Computed values

According to r²SCAN, BaPt2InSn in P2_1/m has an elastic tensor component C44 of 23.6 GPa, an elastic tensor component C55 of 28.0 GPa, an elastic tensor component C66 of 10.9 GPa, an elastic tensor component C15 of 4.6 GPa, an elastic tensor component C25 of -4.0 GPa and an elastic tensor component C35 of 1.2 GPa.

According to r²SCAN, CuSn(SO4)2 in P-1 has an elastic tensor component C11 of 160 GPa, an elastic tensor component C12 of 54.1 GPa, an elastic tensor component C13 of 50.2 GPa, an elastic tensor component C22 of 94.8 GPa, an elastic tensor component C23 of 42.5 GPa and an elastic tensor component C33 of 76.4 GPa.

At the r²SCAN level, Fe2Rh3Ir3 in Pmmm shows an elastic tensor component C44 of 187 GPa, an elastic tensor component C55 of 194 GPa and an elastic tensor component C66 of 189 GPa.

At the r²SCAN level, CuPtPS2 in Cmc2_1 shows an elastic tensor component C11 of 208 GPa, an elastic tensor component C12 of 109 GPa, an elastic tensor component C13 of 65.1 GPa, an elastic tensor component C22 of 201 GPa, an elastic tensor component C23 of 67.3 GPa and an elastic tensor component C33 of 274 GPa.

According to r²SCAN, Sr3Mg4Sn4 in Immm has an elastic tensor component C44 of 32.0 GPa, an elastic tensor component C55 of 30.1 GPa and an elastic tensor component C66 of 43.9 GPa.

According to r2SCAN+rVV10, C8H20N6O4S2 in P-1 has an elastic tensor component C24 of -4.3 GPa, an elastic tensor component C25 of -0.9 GPa, an elastic tensor component C26 of -11.3 GPa, an elastic tensor component C34 of -6.2 GPa, an elastic tensor component C35 of -1.7 GPa and an elastic tensor component C36 of -0.3 GPa.

According to r²SCAN, heidornite (Na2Ca3B5O8(SO4)2(OH)2Cl) has an elastic tensor component C46 of -0.8 GPa.

At the r²SCAN level, Ca2Y3S6 in C2/m shows an elastic tensor component C44 of 46.1 GPa, an elastic tensor component C55 of 46.1 GPa, an elastic tensor component C66 of 43.2 GPa, an elastic tensor component C15 of -12.4 GPa, an elastic tensor component C25 of 12.2 GPa and an elastic tensor component C35 of 0.2 GPa.

According to r²SCAN, LaAuZn2In in I-4m2 has an elastic tensor component C11 of 104 GPa, an elastic tensor component C12 of 62.7 GPa, an elastic tensor component C13 of 74.9 GPa, an elastic tensor component C33 of 112 GPa, an elastic tensor component C44 of 43.1 GPa and an elastic tensor component C66 of 28.1 GPa.

At the r2SCAN+rVV10 level, Y6SnTe3S2 in C2/m shows an elastic tensor component C46 of 24.3 GPa.

At the r²SCAN level, Ca2NiRhGa in Imm2 shows an elastic tensor component C44 of 23.7 GPa, an elastic tensor component C55 of 46.8 GPa and an elastic tensor component C66 of 30.3 GPa.

At the r²SCAN level, Y6CO2N3 in C2/m shows an elastic tensor component C44 of 118 GPa, an elastic tensor component C55 of 119 GPa, an elastic tensor component C66 of 115 GPa, an elastic tensor component C15 of -3.4 GPa, an elastic tensor component C25 of 4.5 GPa and an elastic tensor component C35 of 1.2 GPa.

According to r²SCAN, Ga2S3 in Imm2 has an elastic tensor component C11 of 117 GPa, an elastic tensor component C12 of 3.5 GPa, an elastic tensor component C13 of 20.7 GPa, an elastic tensor component C22 of 79.9 GPa, an elastic tensor component C23 of 22.5 GPa and an elastic tensor component C33 of 49.6 GPa.

At the r2SCAN+rVV10 level, Sr3GaSb3 in P2_1/c shows an elastic tensor component C11 of 65.9 GPa, an elastic tensor component C12 of 26.1 GPa, an elastic tensor component C13 of 24.3 GPa, an elastic tensor component C22 of 69.5 GPa, an elastic tensor component C23 of 22.7 GPa and an elastic tensor component C33 of 72.0 GPa.

According to r²SCAN, PtP2O7 in P-1 has an elastic tensor component C44 of 79.0 GPa, an elastic tensor component C55 of 80.6 GPa, an elastic tensor component C66 of 41.1 GPa, an elastic tensor component C14 of 6.0 GPa, an elastic tensor component C15 of 15.0 GPa and an elastic tensor component C16 of -31.1 GPa.

At the r²SCAN level, MgAg2Au2 in C2/m shows an elastic tensor component C46 of -3.1 GPa.

According to r²SCAN, Y2RuZn in P4/mmm has an elastic tensor component C11 of 151 GPa, an elastic tensor component C12 of 58.6 GPa, an elastic tensor component C13 of 56.5 GPa, an elastic tensor component C33 of 109 GPa, an elastic tensor component C44 of 36.2 GPa and an elastic tensor component C66 of 39.1 GPa.

According to r²SCAN, LaAuOSe in Cmme has an elastic tensor component C11 of 140 GPa, an elastic tensor component C12 of 44.2 GPa, an elastic tensor component C13 of 70.1 GPa, an elastic tensor component C22 of 146 GPa, an elastic tensor component C23 of 46.2 GPa and an elastic tensor component C33 of 102 GPa.

According to r2SCAN+rVV10, 3R-WS2 in R3m has an elastic tensor component C11 of 257 GPa, an elastic tensor component C12 of 60.2 GPa, an elastic tensor component C13 of 12.7 GPa, an elastic tensor component C33 of 45.1 GPa, an elastic tensor component C44 of 15.4 GPa and an elastic tensor component C14 of 3.7 GPa.

At the r2SCAN+rVV10 level, Se in Cc shows an elastic tensor component C11 of 11.5 GPa, an elastic tensor component C12 of 7.6 GPa, an elastic tensor component C13 of 7.4 GPa, an elastic tensor component C22 of 9.7 GPa, an elastic tensor component C23 of 1.6 GPa and an elastic tensor component C33 of 23.1 GPa.

According to r2SCAN+rVV10, C5H4O2N2 in P2_1 has an elastic tensor component C46 of -13.3 GPa.

According to r²SCAN, KAu(IO3)4 in P1 has an elastic tensor component C11 of 27.3 GPa, an elastic tensor component C12 of 7.6 GPa, an elastic tensor component C13 of 10.7 GPa, an elastic tensor component C22 of 50.4 GPa, an elastic tensor component C23 of 8.0 GPa and an elastic tensor component C33 of 62.2 GPa.

According to r²SCAN, Pd2Al in Pnma has an elastic tensor component C11 of 243 GPa, an elastic tensor component C12 of 141 GPa, an elastic tensor component C13 of 114 GPa, an elastic tensor component C22 of 252 GPa, an elastic tensor component C23 of 155 GPa and an elastic tensor component C33 of 263 GPa.

According to r²SCAN, RbLiHfS3 in Cmcm has an elastic tensor component C44 of 17.7 GPa, an elastic tensor component C55 of 40.6 GPa and an elastic tensor component C66 of 18.3 GPa.

At the r²SCAN level, RuSi in Immm shows an elastic tensor component C11 of 348 GPa, an elastic tensor component C12 of 117 GPa, an elastic tensor component C13 of 136 GPa, an elastic tensor component C22 of 461 GPa, an elastic tensor component C23 of 179 GPa and an elastic tensor component C33 of 603 GPa.

At the r²SCAN level, HfZrIr4Zn2 in P4/mmm shows an elastic tensor component C11 of 367 GPa, an elastic tensor component C12 of 125 GPa, an elastic tensor component C13 of 184 GPa, an elastic tensor component C33 of 306 GPa, an elastic tensor component C44 of 121 GPa and an elastic tensor component C66 of 61.7 GPa.

According to r²SCAN, SrCa2PN in P4/mmm has an elastic tensor component C11 of 149 GPa, an elastic tensor component C12 of 28.2 GPa, an elastic tensor component C13 of 17.4 GPa, an elastic tensor component C33 of 143 GPa, an elastic tensor component C44 of 41.2 GPa and an elastic tensor component C66 of 55.1 GPa.

At the r²SCAN level, BaMg4Zn in Pmma shows an elastic tensor component C44 of 25.1 GPa, an elastic tensor component C55 of 9.3 GPa and an elastic tensor component C66 of 35.3 GPa.

At the r²SCAN level, NaBC4O8 in Cmcm shows an elastic tensor component C44 of 17.7 GPa, an elastic tensor component C55 of 3.9 GPa and an elastic tensor component C66 of 9.0 GPa.

At the r²SCAN level, GdScSi in I4/mmm shows an elastic tensor component C11 of 128 GPa, an elastic tensor component C12 of 48.5 GPa, an elastic tensor component C13 of 39.5 GPa, an elastic tensor component C33 of 173 GPa, an elastic tensor component C44 of 47.5 GPa and an elastic tensor component C66 of 73.2 GPa.

According to r2SCAN+rVV10, C11H23FeN2SSi2 in P-1 has an elastic tensor component C45 of -0.3 GPa, an elastic tensor component C46 of 1.8 GPa and an elastic tensor component C56 of 0.7 GPa.

At the r2SCAN+U level, brownmillerite-type Sr2MnAlO5 shows an elastic tensor component C11 of 165 GPa, an elastic tensor component C12 of 105 GPa, an elastic tensor component C13 of 95.2 GPa, an elastic tensor component C22 of 219 GPa, an elastic tensor component C23 of 73.4 GPa and an elastic tensor component C33 of 244 GPa.